DFT results

When MnCd2MgS4 (space group Pm) is calculated with MACE-MPA-0 (machine-learned potential), the compression modulus is 54 GPa. When NiCoFe2 (space group P3m1) is calculated with EAM (force field), the isotropic shear modulus μ (Hill approximation) is 41.83 GPa, the Young's modulus (Voigt–Reuss–Hill average) is 114.0 GPa, the elastic stiffness coefficient c11 is 204.6 GPa, the elastic stiffness coefficient c12 is 150.2 GPa, the elastic stiffness coefficient c13 is 68.29 GPa and the elastic stiffness coefficient c33 is 261.4 GPa. When VTaSe5 (space group I4mm) (at 1.5 GPa) is calculated with DFT (LDA), the electronic DOS in a window of about ±0.2 eV centered on the Fermi energy is 0.642 states/eV per atom. When chalcopyrite ZnGeP2 (space group I-42d) (+1.5% uniaxial strain along [001]) is calculated with r2SCAN+D3(BJ), the electron band mass is 0.35 m_e.